Calculated properties

Ti substituting for Al at the Σ5 (310)[001] symmetric tilt grain boundary in θ-CuAl2, substituting for Al 2.3 Å from the boundary plane, one solute atom per 0.91 nm²; r2SCAN (remark: not checked against measurements); E_seg relative to a substitutional site in bulk CuAl2 (negative if bound): 0.01 eV